{"formula": "hafnium silicate", "sg": "I41/amd", "case": "vacant O site adjacent to Hf-site La, charge 0, spin 1/2, about Cs symmetry, nucleus: O with 1 Si at 1.64 Å and 2 Hf at 2.11 to 2.32 Å, 3.29 Å from the atom with the most spin, mean of 2 alike", "xc": "r2SCAN on HSE06 geometries", "remark": "this charge is never the stable one; in a test radical the isotropic part was over 25% off the all-electron value", "isotropic ¹⁷O hyperfine coupling a [MHz]": -5.69, "axial ¹⁷O hyperfine coupling b (A∥ = a + 2b) [MHz]": -2.12}
{"formula": "amorphous mixed oxide of indium, gallium and zinc in the atomic proportions 2:3:1", "case": "Ga atom (bonded to 4 O; to 5 O without the defect; 2.45 Å from the defect) at an O vacancy holding one H (charge +1; as H on metal; the missing O was bonded to 1 In, 1 Ga and 1 Zn; nearest metals In at 1.7 Å, Zn at 2.1 Å, Ga at 2.4 Å, In at 3.2 Å and In at 3.4 Å)", "xc": "LAK on r2SCAN geometries", "remark": "such values missed their lab check; a learned potential made the glass; includes a lasting rearrangement of the glass", "quadrupole coupling C_Q of ⁷¹Ga [MHz]": 13.8}
{"formula": "amorphous ternary oxide containing indium and gallium in a mole ratio of 2 to 1", "case": "In atom (bonded to 6 O; 3.41 Å from the defect) at an O vacancy holding two H (charge 0; as two H on metals; the missing O was bonded to 2 In and 1 Ga; nearest metals Ga at 1.9 Å, In at 2.0 Å, In at 2.1 Å, In at 3.4 Å and In at 3.8 Å)", "xc": "LAK on r2SCAN geometries", "remark": "such values missed their lab check, which had only other elements; a learned potential made the glass; the structure isn't a minimum in HSE06; includes a lasting rearrangement of the glass", "quadrupole coupling C_Q of ¹¹⁵In [MHz]": 320}
{"formula": "single absorbed water molecule (intact H₂O or 2 OH) in bulk amorphous Ga-Zn oxide, Ga:Zn = 1:1", "case": "at a site beside a void where it rests at charge 0 as two hydroxyls, with O bonded to Ga at 1.92 Å, Zn at 2.12 Å, and O bonded to Zn at 2.07 Å, Zn at 2.13 Å, Zn at 2.20 Å", "xc": "DFT-HSE06", "remark": "a learned potential made the glass; not checked against measurements, and a related check on crystals missed; one site in one model; includes a lasting rearrangement of the glass", "energy as two hydroxyls less that as the whole molecule [eV]": -0.74}